Calculated properties

TiSiN<sub>2</sub>O [Cc], at a pressure of 8 GPa | vdW-DF-C09 | volume: 12 Å³ per atom
CaPbTi<sub>2</sub>O<sub>6</sub> [P4mm], ε_[110] = -1.2%, uniaxial | LDA | volume: 12 Å³ per atom
PbGe2C [P3m1] | r2SCAN+rVV10 | volume: 19 Å³ per atom
Ga<sub>2</sub>SeS, 2D slab | PBE+D3(BJ) (remark: doubtful) | electron affinity: 3.7 eV